Computed values

We ran r2SCAN on r2SCAN+rVV10 geometries on intact adsorbed InMe3 on amorphous HfO2 with 6.7 F per nm² (coverage 0.84 per nm²) (remark: one small patch, and a learned potential made the glass; the surface is metastable, as it has a lower form) and found that its shift of the vacuum level by the adsorbate (relative to the adsorbate-free surface) is -0.30 eV.